DFT results

Crystal  System  Theory  Remark  Hf 4f7/2 binding energy (referenced to the vacuum level of the adsorbate-free surface, calibrated to one measured line) [eV]
(-111) face of monoclinic-phase HfO2 hydroxylated to 2.3 terminal and 2.3 bridging OH nm⁻² with 2.3 coadsorbed H2O nm⁻²  Hf atom (bonded to 4 N, and to O of the surface) of intact adsorbed Hf(NMe2)4, coverage 0.76 × 10¹⁴ cm⁻²  r2SCAN ΔSCF on r2SCAN+rVV10 geometries  its lab check passed, but had no case like this; its calibration, in a metal, may not carry over; at best metastable, as a reacted form is lower; a bond of the surface opens; less sure for a transition metal in a compound  20.20